Simulation summary

Compound; Symmetry; Theory; Shear modulus [GPa]; Young's modulus E [GPa]; Poisson's ratio ν; Crystal density [g/cm^3]; B [GPa]; Universal anisotropy index (5G_V/GR + KV/KR − 6)
BAsO3; P-1; r2SCAN+rVV10; 17.8; 43.7; 0.23; 3.60; 23.0; 4.2
WPdPt6; P4/mmm, No. 123; DFT-r2SCAN; 92.5; 249; 0.35; 19.9; 268; 0.39